Computed values

1. methylated a-SiO₂ (SiOCH model) with 2.8 Si-CH₃ and 1.4 OH per nm², reaction Ru(chd)(CO)3 → Ru(chd)(CO)2* + CO (Ru(chd)(CO)3 = tricarbonyl(1,3-cyclohexadiene)ruthenium) at a full inhibitor layer of acetic acid (bound by AcOH + OH* → C2H3O2* + H2O; 0.7 per nm²), 1.45 nm² cell, gas at 10 Pa: transition-state theory on rev-vdW-DF2//r2SCAN+rVV10 (remark: not checked against measurements; one patch of a glass that a learned potential made; the slab may have a lower form; with estimated vibrations) Arrhenius activation energy of desorption of the gaseous product (250 °C) 0.19 eV, log10 of the rate constant of desorption of the gaseous product in s⁻¹ (250 °C) 12.9